rev-vdW-DF2//r2SCAN+rVV10 run on disordered RuO2 layer on Ru(0001), with 3.8 OH per nm² (a model of ruthenium's native oxide), carrying the product of O-H* + MoO2Br2 → O-MoO2Br* + HBr, reaction MoO2Br* + H2 → MoHO2* + HBr, simulation cell cross-section 1.57 nm² (remark: not checked against measurements; its electronic state is in doubt; one patch of a glass that a learned potential made) finished: activation barrier (from the adsorbed state) = 1.37 eV, transition-state energy (relative to the separated reactants) = 1.27 eV, reaction energy (from the separated reactants to the adsorbed products) = 1.02 eV, reaction energy (from the separated reactants to the separated products) = 1.33 eV, desorption energy of the gaseous product = 0.31 eV
ωB97M-V//r2SCAN+rVV10 run on amorphous HfO2 surface with an OH density of 6.7 nm⁻², reaction O-H* + GaCl3 → O-GaCl2* + HCl, simulation cell cross-section 1.19 nm² (remark: not checked against measurements; one patch of a glass that a learned potential made) finished: reaction energy (from the separated reactants to the separated products) = -0.90 eV
transition-state theory on optB88-vdW//r2SCAN+rVV10 run on clean TiN(100), reaction [C6H9]* + RuO4 → [C6H9]O2RuO2* at a full inhibitor layer of 1-hexyne (bound by BuCCH → C6H9* + ½ H2; 5.6 per nm²), cell footprint 1.78 nm², gas pressure set to 10 Pa (remark: not checked against measurements; from a constrained structure, not a true saddle; its electronic state is in doubt; other bonds change too; the adsorbed precursor is ionized, so this holds only at about one per cell; the rate leaves out the wait in a deeper state, so may be far too fast; the top may be a constrained point on the way into the layer; with estimated vibrations) finished: log10 of the net rate per site in s⁻¹, ignoring competing reactions (150 °C) = 4.3, log10 of the net rate per site in s⁻¹, ignoring competing reactions (250 °C) = 4.2, log10 of the net rate per site in s⁻¹, ignoring competing reactions (350 °C) = 3.9
r2SCAN+rVV10 run on clean (0001) surface of ruthenium, HfCl4 adsorbed on a full inhibitor layer of benzenethiol (bound by PhSH → C6H5S* + ½ H2; 1.9 per nm²), simulation cell cross-section 1.57 nm² (remark: not checked against measurements) finished: molecular adsorption energy (negative if bound) = -0.89 eV
HSE06-D3(BJ)//r2SCAN+rVV10 run on AlN(0001), with NH2 on three in four of the top Al atoms and NH3 on the rest, carrying the product of Mo(MeCp)(CO)2(NO) → Mo(MeCp)(CO)(NO)* + CO, reaction Mo(MeCp)(CO)(NO)* + H2 → MoH(CO)(NO)* + MeCpH, simulation cell cross-section 1.00 nm² (remark: not checked against measurements; other bonds change too; the polar slab has an unscreened field; the reference surface relaxed to a lower form) finished: reaction energy (from the separated reactants to the adsorbed products) = 1.07 eV, desorption energy of the gaseous product = 0.45 eV
transition-state theory on rev-vdW-DF2//r2SCAN+rVV10 run on amorphous SiO2 with 4.1 OH per nm², reaction O-H* + AlHMe2 → O-AlHMe* + CH4 (AlHMe2 = hydridodimethylaluminium), 1.45 nm² cell, gas at 10 Pa (remark: this method missed its lab check on sticking probabilities; one patch of a glass that a learned potential made; the slab has a lower form) finished: log10 of the net rate per site in s⁻¹, ignoring competing reactions (150 °C) = 4.5, log10 of the net rate per site in s⁻¹, ignoring competing reactions (250 °C) = 4.5, log10 of the net rate per site in s⁻¹, ignoring competing reactions (350 °C) = 4.4, log10 of the net rate per site in s⁻¹, ignoring competing reactions (450 °C) = 4.3
rev-vdW-DF2//r2SCAN+rVV10 run on clean (111) surface of copper, reaction [C7H5O2]* + HfCl4 → Cl* + [C7H5O2]HfCl3* at a full inhibitor layer of benzoic acid (bound by PhCOOH → C7H5O2* + ½ H2; 5.4 per nm²), simulation cell cross-section 1.48 nm² (remark: not checked against measurements; an inhibitor lifts off the surface, over an unknown barrier; from a constrained structure, not a true saddle; includes a rearrangement of the surface; the top may be a constrained point on the way into the layer) finished: transition-state energy (relative to the separated reactants) = 1.48 eV
transition-state theory on rev-vdW-DF2//r2SCAN+rVV10 run on clean (110) surface of tungsten, reaction [C6H6N]* + HfCl4 → Cl* + [C6H6N]HfCl3* at a full inhibitor layer of aniline (bound by aniline → C6H6N* + ½ H2; 2.7 per nm²), cell footprint 1.48 nm², gas pressure set to 10 Pa (remark: not checked against measurements; from a constrained structure, not a true saddle; with estimated vibrations) finished: log10 of the rate constant of the reaction from the adsorbed state in s⁻¹ (250 °C) = 12.2, log10 of the reverse rate constant in s⁻¹ (250 °C) = 8.3, log10 of the forward rate per site in s⁻¹, ignoring the reverse reaction (250 °C) = 2.9
transition-state theory on optB88-vdW//r2SCAN+rVV10 run on amorphous Al2O3 surface with an OH density of 7.2 nm⁻², reaction O-H* + SiH4 → O-SiH3* + H2, cell footprint 1.11 nm², gas pressure set to 10 Pa (remark: r2SCAN+rVV10 missed its lab check on sticking probabilities; a higher saddle may lie on the way; an unconfirmed saddle; an upper limit; from a constrained structure, not a true saddle; includes a surface proton's move; one patch of a glass that a learned potential made; other bonds change too; the slab has a lower form) finished: log10 of the rate constant of the reaction from the adsorbed state in s⁻¹ (250 °C) = 4.4
transition-state theory on optB88-vdW//r2SCAN+rVV10 run on (110)-oriented Mo with a (2×1) superstructure of O in threefold hollows (one O per two surface Mo atoms), reaction MoCl5 → MoCl4* + Cl* at a full inhibitor layer of (dimethylamino)trimethylsilane (bound by SiMe3(NMe2) → SiC3H9* + C2H6N*; 1.1 per nm²), cell footprint 1.82 nm², gas pressure set to 10 Pa (remark: not checked against measurements; an upper limit; the inhibitors move aside, over an unknown barrier; with estimated vibrations) finished: log10 of the reaction probability per collision (400 °C) = 0.0
transition-state theory on HSE06-D3(BJ)//r2SCAN+rVV10 run on a-Si3N4 with 4.3 NH2/nm² and 4.3 NH/nm², reaction Ru(tmm)(CO)3 → Ru(tmm)(CO)2* + CO (Ru(tmm)(CO)3 = tricarbonyl(trimethylenemethane)ruthenium) at a full inhibitor layer of pinacolborane (bound by HBpin + H* → BC6H12O2* + H2; 1.7 per nm²), less one molecule per cell,, cell footprint 1.16 nm², gas pressure set to 10 Pa (remark: not checked against measurements; an unconfirmed saddle; its edge-sharing tetrahedra may be unusually reactive; one patch of a glass that a learned potential made; the slab has a lower form; with estimated vibrations) finished: log10 of the net rate per site in s⁻¹, ignoring competing reactions (150 °C) = -11.6, log10 of the net rate per site in s⁻¹, ignoring competing reactions (250 °C) = -9.4, log10 of the net rate per site in s⁻¹, ignoring competing reactions (350 °C) = -7.8